| compound | case | functional | remark | min. E_seg, E(most stable segregation site) − E(most stable site in bulk W) [eV] |
|---|---|---|---|---|
| Co at the Σ7 (321) symmetric tilt boundary with a [-111] tilt axis in bcc tungsten | areal solute density 1.06 atoms/nm² | DFT (r2SCAN) | this method missed its lab check | -1.01 |